DFT results

molybdenum monocarbide (MoC) (P-6m2), Ti dissolved, chemical potentials bounded by the elemental phases or spontaneous vacancy formation, competing compounds not considered by r²SCAN (remark: not checked against measurements) -> equilibrium activation energy for diffusion by the interstitial mechanism, relative to its most stable site (Mo-rich limit) 9.33 eV, equilibrium activation energy for diffusion by the interstitial mechanism, relative to its most stable site (C-rich limit) 9.75 eV
tungsten growth reaction WBr5(gas) + 5/3 Al(CH3)3(gas) → W(solid) + 5/3 AlBr3(gas) + 5/2 C2H6(gas) by RPBE//rev-vdW-DF2 (remark: this method missed its lab check, putting depositions too far uphill) -> ΔE_rxn (electronic) -5.55 eV, reaction free energy ΔG(T = 200 °C, pi = 1 bar for each gas) -5.79 eV, reaction free energy ΔG(T = 300 °C, pi = 1 bar for each gas) -5.87 eV, reaction free energy ΔG(T = 400 °C, pi = 1 bar for each gas) -5.94 eV
hydroxylated bixbyite Y2O3(111), with 3.1 bridging OH per nm², etch step *Y + *OH + HF(g) + HF(g) → *Y-F + HF(g) + H2O(g) (HF turning OH into H2O, with a second HF as the proton's relay), cell area 1.94 nm² by rev-vdW-DF2//r2SCAN+rVV10 (remark: not checked against measurements) -> reaction energy ΔE = E(separated products) − E(separated reactants) -0.61 eV
F diffusion along the coincidence interface of Cu(111) with bcc Ta(110), heterointerface cell of 14:10 surface cells at 10.2°, Ta lattice strained to fit by 3.1% and -2.7% by RPBE (remark: the same calculation in r2SCAN missed its lab check; an idealized interface) -> activation energy Q for diffusion parallel to [-101], incl. any defect formation 1.09 eV, activation energy Q for diffusion parallel to [1-21], incl. any defect formation 1.09 eV, change in diffusion activation energy from bulk to boundary (direction of lowest activation energy) 0.05 eV, Qgb − Qv + E_seg (minimum over directions, E_seg < 0 for segregation) -1.43 eV
In-Ga-O in the amorphous phase (In:Ga at. ratio 2:1), O atom (neighbours Ga at 2.03 Å (which has 5 O), Ga at 2.04 Å (5 O), In at 2.18 Å (5 O), In at 2.37 Å (6 O); 2.42 Å from the defect) at interstitial H (charge -1; as H on metal; nearest metals Ga at 1.7 Å, In at 2.2 Å, In at 2.8 Å, Ga at 2.9 Å and Ga at 3.1 Å) by LAK on r2SCAN geometries (remark: such values missed their lab check; a learned potential made the glass; the structure isn't a minimum in HSE06; usually not the lowest form at this charge) -> electric quadrupole coupling constant C_Q of the O-17 nucleus -2.37 MHz, EFG tensor asymmetry 0.55
a-InGaZnO (In:Ga:Zn = 10:1:1), hydroxyl's O at interstitial H (charge +1) by LAK with a full core hole on r2SCAN geometries (remark: such values missed their lab check; a learned potential made the glass; some sites aren't minima in HSE06; some sites include a lasting rearrangement of the glass) -> mean O K-edge threshold shift with respect to the defect-free structure at the same site, 6 sites bonded to 2 In 1.97 eV, O K-edge XAS onset shift vs. the same atom without the defect (mean of the 7 sites with 2 In and 1 Zn nearest neighbors) 2.20 eV, mean O K-edge threshold shift with respect to the defect-free structure at the same site, 13 sites bonded to 3 In 2.05 eV, shift of the intensity-weighted mean energy of the oxygen K-edge absorption from the same atom's defect-free value, averaged across 28 sites 1.02 eV, first-moment (centroid) shift ΔE of the O K-edge absorption versus the same atom in the defect-free host, lowest of 28 sites 0.63 eV, ΔE_centroid (O K-edge XAS, same atom with defect minus without, max over 28 sites) 1.61 eV
reaction Ti(CH3)2(Cp)* → Ti(CH3)2* + (Cp)* on N/Ti-terminated TiN(100) by rev-vdW-DF2 (remark: this method missed its lab check; the saddle has no imaginary mode on a rigid slab) -> energy barrier for the surface reaction from the adsorbed initial state 1.69 eV
cobalt monoaluminide (CoAl) (Pm-3m), Ar_i migration by PBEsol on rescaled r2SCAN geometries (remark: not checked against measurements; run without spin, though r2SCAN would give the crystal moments; the small cell strains the interstitial, raising its energy; the small cell strains the saddle, raising its energy) -> migration barrier for 3D diffusion without ZPE correction 0.26 eV, migration energy Em for three-dimensional diffusion including r2SCAN ZPE 0.25 eV
adsorbate-free α-Al2O3(1-102), ordered monolayer of the alcohol C18H38O (R-OH → RO* + H*, R = octadecyl, H* on a surface anion), 4.11 × 10¹⁴ molecules/cm², 1 per cell by rev-vdW-DF2 (remark: not checked against measurements) -> energy of reaction per attached molecule starting from the unfunctionalised substrate and the gas (negative if downhill) -3.31 eV, reaction energy per unit area relative to the uncoated surface and gas-phase molecules (negative = favorable) -13.6 eV/nm²
the reactant complex of the gas-phase protolysis SnCl2 + (CH3)2NNH2 → Sn(CH3N(CH3)NH)Cl + HCl, singlet by ωB97X-D3(BJ) -> ΔS(298 K, 1 bar) relative to separated reactants -182.2 J/(mol K), Hirshfeld charge of the first reactant fragment -0.25 e
a regular Si-O bond near the interface of SiO2 on Si0.75Ge0.25(001) strained to Si, 0.6 Å into the Si0.75Ge0.25 from interface 1, total charge 0, reaction: Si-O + HF → Si-F + H-O by RPBE + transition-state theory with a kT/h prefactor (remark: one path at one site in one model; not checked against measurements) -> lg(kf/s⁻¹), ZPE-corrected, at 125 °C 1.3, lg(kf/s⁻¹), ZPE-corrected, at 400 °C 6.3, log10 kr (s⁻¹, ZPE-corrected, T = 125 °C) 10.3, log10 kr (s⁻¹, ZPE-corrected, T = 400 °C) 11.6
(-111)-oriented monoclinic HfO2 with a hydroxylated surface holding 2.3 terminal OH, 2.3 bridged OH and 2.3 H2O per square nanometre, surface Hf atom (bonded to 6 O, and to O of the adsorbate; 2.0 Å below the adsorbate-free surface's top heavy atom) beside adsorbed atomic O, areal coverage of 0.76 per square nanometer by HSE06 ΔSCF on r2SCAN+rVV10 geometries (remark: its lab check passed, but had no case like this; its calibration, in a metal, may not carry over; less sure for a transition metal in a compound) -> Hf 4f7/2 core-level binding energy (CLBE, from the surface's pre-adsorption vacuum level, aligned to one measured peak) 20.91 eV
Ta diffusion along the Σ3 (111)[1-10] symmetric tilt grain boundary in fcc Rh by GGA-PBEsol (remark: the same calculation in r2SCAN missed its lab check) -> energy of Ta in the substitutional position above its ground-state configuration there 0.00 eV, relative energy of the substitutional Ta–vacancy pair on Rh sites, referenced to the most stable Ta state there 1.67 eV
amorphous SiO2 with 4.1 F per nm², Cl atom (bonded to Al; one of 3 alike) of intact adsorbed AlCl3, coverage 0.69 per nm² by HSE06 ΔSCF on r2SCAN+rVV10 geometries (remark: not checked against measurements; one small patch, and a learned potential made the glass; the surface is metastable, as it has a lower form) -> ΔBE(Cl 2p3/2) vs. Cl bonded to Al in AlCl3(g) -1.67 eV
a-GeSe2, reaction Ge-Se + HF → Ge-F + H-Se of one molecule with one Ge-Se bond, for one 2.4 Å Ge–Se bond selected for low product energy, attacked Ge coordinated by 4 Se, leaving Se by 2 Ge, Ge–Se–Ge angle 79° by r2SCAN+rVV10 (remark: a learned potential made the glass) -> zero-point energy correction to the pre-reaction complex energy (relative to the free gas and the empty glass) 0.04 eV, ΔZPE of reaction (vs. free molecule + bare glass) 0.00 eV
cubic SrTiO3 (Pm-3m) containing 2.1×10²¹ cm⁻³ substitutional Cl on O sites (4.17% site fraction), periodically repeated neutral dopants, lattice constants fixed at the undoped r2SCAN values, no SOC by LAK on r2SCAN geometries (remark: not checked against measurements; forms that distort the whole host were lower; the Fermi level is uncertain) -> EF − EC 0.191 eV
Mn at the (21-31) twin boundary in hcp Ru, 1.07 solute atoms per nm² by GGA-PBEsol (remark: the same calculation in r2SCAN missed its lab check) -> E_seg at the most stable site (reference: most stable site in bulk Ru, negative = bound) -0.32 eV
near-interface O vacancy in interface model 3 of SiO2 on Si(001), 5.7 Å into the amorphous SiO2 from interface 1, total charge 0, reaction: Si-Si + NH3 → Si-NH2 + H-Si by r²SCAN (remark: one path at one site in one model; an end point may not be fully relaxed; may include a change elsewhere in the stack; more than one step, with one saddle converged; the path dips below its start; only H's modes are counted, with one too many at the saddle; not checked against measurements) -> ZPE correction to the forward barrier (H) -0.016 eV, ΔZPE of the forward barrier for D -0.011 eV, zero-point vibrational energy correction to the reverse activation barrier, ordinary hydrogen (¹H) 0.072 eV, zero-point contribution to the barrier of the back reaction with deuterium 0.051 eV, reaction-energy shift from zero-point motion for ¹H -0.088 eV, ZPE correction to the reaction energy (D) -0.062 eV
β-gallium sesquioxide, defect pair of the O vacancy and substitutional C on the O site (V_O–C_O), on O bonded to 3 Ga at 1.91 Å on average and O bonded to 4 Ga at 2.01 Å on average, magnetization 0 μB per cell at charge +2 and 1 μB per cell at charge +1, not the lowest-energy form at charge +2 by HSE06 + one-dimensional multiphonon theory (remark: one charge is never the lowest (negative U); the host also self-traps holes; the repulsion is overstated; such values missed their lab check badly, and real capture can be far faster) -> direct MPE hole capture cross section at 300 K (initial charge +1) 6.4e-24 cm², direct MPE hole capture cross section at 450 K (initial charge +1) 7.3e-23 cm², hole capture coefficient Cp at 300 K by direct multiphonon capture, initial charge state +1 3.9e-17 cm³/s, Ea of the hole-capture cross-section σp(T) around 300 K (initial charge state q = +1) 0.16 eV
gallium mononitride (GaN), defect pair of substitutional Mg on the Ga site and substitutional Ca on the Ga site (Mg_Ga–Ca_Ga), charge -1, spin 1/2, about Cs symmetry, nucleus: Ga with 4 N at 1.93 to 1.94 Å, 1.93 Å from the atom with the most spin, mean of 2 alike by DD-PBE0 on HSE06 geometries (remark: the isotropic part lacks core polarization) -> ⁶⁹Ga isotropic hyperfine coupling -96.7 MHz, ⁶⁹Ga anisotropic hyperfine parameter b (A∥ = a + 2b) 1.24 MHz
a-InGaZnO (In:Ga:Zn = 5:1:6), Zn atom (bonded to 4 O at 1.90 to 1.98 Å), non-defective cell, melt-quench realization 6 by r2SCAN with semicore states (remark: such values missed their lab check; a learned potential made the glass) -> C_Q (e²qQ/h) of ⁶⁷Zn 18.3 MHz
surface reaction WOCl4(ad) → WOCl3(ad) + Cl(ad) on the Si termination of tetragonal WSi2(112) in the presence of preadsorbed Si (14.5 atoms per nm²), A = 1.24 nm² by harmonic transition-state theory on optB88-vdW//rev-vdW-DF2 (remark: the same calculation in rev-vdW-DF2 missed its lab check on clean surfaces' barriers; the surface itself rearranges; the layer rearranges into a lower form than its reference; the search may have missed a lower arrangement of the layer; the barrier may be too low, as DFT didn't follow the whole path) -> log10 of the forward rate coefficient in s⁻¹ at 200 °C 12.1, log10 of the forward rate coefficient in s⁻¹ at 300 °C 12.2, log10 of the forward rate coefficient in s⁻¹ at 400 °C 12.2, base-10 logarithm of the per-site reverse rate constant in s⁻¹ at 300 °C and unit coverages -0.7, log10 of the reactive sticking coefficient at 300 °C 0.0
the reaction Ir(cod)(Cp)* → Ir(cyclo[CCH2CH2CHCHCH2CH2CH])(Cp)* + H* on Ir(211) precovered with 7.7 O per nm², 1.82 nm² cell, cod: 1,5-cyclooctadiene by RPBE//rev-vdW-DF2 (remark: the barrier may be too high, as the path starts above the reactants' lowest state; the barrier may be too low, as DFT didn't follow the whole path; DFT didn't follow the whole path) -> energy barrier for the surface reaction from the adsorbed initial state 2.03 eV
atomic Ni adsorbate on Si-terminated NiSi2(111) with a preadsorbed Ni density of 15.6 per nm², A = 1.15 nm² by RPBE//rev-vdW-DF2 (remark: the same calculation in rev-vdW-DF2 missed its lab check on clean surfaces) -> formation energy with respect to Ni(s) 0.56 eV, adsorption energy relative to that on the clean surface (positive = destabilized) 0.97 eV
rhombohedral Bi2Se3 (R-3m), interstitial Pd by r2SCAN+rVV10 -> nearest-neighbour Pd–Se distance, charge state +1 2.67 Å, nearest-neighbour Pd–Se distance, charge state 0 2.56 Å
reactant complex of the gas-phase ligand exchange Ni(tmeda)Cl2 + Al(CH3)3 → Ni(tmeda)(CH3)Cl + Al(CH3)2Cl, triplet; tmeda: tetramethylethylenediamine by r2SCAN-D4//ωB97X-D3(BJ) (ωB97X-V for some structures) (remark: not checked against measurements) -> H_rel (298 K, separated reactants as zero) -77.3 kJ/mol
ordered Mg0.25Zn0.75Se (P-43m), interstitial Na atom (Na_i), ordered compound, μi set to the pure elements by rev-vdW-DF2 with HSE06 band edges (remark: a lower state may be missing; not checked against measurements) -> defect formation energy at mid-gap -0.20 eV, equilibrium charge state for a mid-gap Fermi level 1 e
InGaZnO4 quenched into the amorphous state at 270 K ps⁻¹, O atom (bonded to 2 In and 1 Ga; 2.99 Å from the defect) at an O vacancy (charge +2; the missing O was bonded to 1 In and 2 Ga; nearest metals Ga at 2.0 Å, In at 2.1 Å, In at 2.8 Å, Ga at 3.0 Å and Ga at 3.1 Å) by HSE06 on r2SCAN geometries (remark: such values missed their lab check; a learned potential made the glass) -> electric quadrupole coupling constant C_Q of the O-17 nucleus 5.12 MHz
H-Ge(111) surface with each top Ge atom singly terminated, etch step (*Ge)SiH2F + HF(g) → *GeH + SiH2F2(g) (HF breaking the last Si-Ge back bond), in-plane cell area of 1.25 nm² by transition-state theory on r2SCAN+rVV10 (remark: this method missed its lab check on barriers) -> log10 reaction rate (s⁻¹ per free site, from gas, 1 Torr, 25 °C) -13.5, log10 reaction rate (s⁻¹ per free site, from gas, 1 Torr, 250 °C) -6.7, log10 reaction rate (s⁻¹ per free site, from gas, 1 Torr, 600 °C) -3.0, log10(k/s⁻¹) for barrier crossing from the adsorbed state at 25 °C -8.8, log10(k/s⁻¹) for barrier crossing from the adsorbed state at 250 °C -0.1, log10(k/s⁻¹) for barrier crossing from the adsorbed state at 600 °C 4.6
tetragonal rutile tin(IV) oxide, substitutional W on the Sn site (W_Sn), charge +1, spin 1/2, about D2h symmetry, nucleus: Sn with 6 O at 2.06 to 2.11 Å, 3.73 Å from the atom with the most spin, mean of 4 alike by r2SCAN on HSE06 geometries (remark: sensitive to the k-mesh; the isotropic part lacks core polarization) -> Fermi contact term of the ¹¹⁹Sn hyperfine interaction -259 MHz, anisotropic ¹¹⁹Sn hyperfine coupling constant b (A∥ = a + 2b) -5.31 MHz
the aqueous cleavage of the Si-Si bond of Si(OH)3-SiH2PH2 (a cluster model of phosphorus-doped silicon) by water, 3 further explicit waters, in pure water, associative path by LC-ωPBE-D3(BJ)/SMD//B3LYP-D4 (remark: this method missed its lab check; the change with temperature is unreliable) -> log10 k (Eyring, per bond, k in s⁻¹, 80 °C, pure water) -4.9, log10 k (Eyring, per bond, k in s⁻¹, 160 °C, pure water) -3.4
hexafluorobutadiene adsorbed on bare hexagonal La2O3(0001), adsorbed as the whole molecule, 0.83 per square nanometre by HSE06-D3//r2SCAN+rVV10 (remark: not checked against measurements; at best metastable, as a reacted form is lower in r2SCAN+rVV10) -> binding energy to the surface (negative if bound) -1.92 eV